DFT results

- BaLuP2O8 in P-3m1: GAM atomic volume 16.3 A^3/atom
- MnAu2Sn in Fm-3m, -1.5% uniaxial strain along [111]: MACE-MPA-0 (machine-learned potential) atomic volume 18.8 A^3/atom
- Mn2CoAl2B2 in Cmmm: DFT (PBEsol) atomic volume 9.6 A^3/atom
- MgCd2Te3 in Cm, Imm2 order: hybrid DFT (HSE06) atomic volume 34.8 A^3/atom